formula  functional  shortest bond from adsorbate Al to surface Mo [Å]  shortest bond from adsorbate F to surface Mo [Å]  Al-F bond length within the adsorbate [Å]
AlF3 adsorbed on Mo(111)  rev-vdW-DF2  2.69  2.22  1.77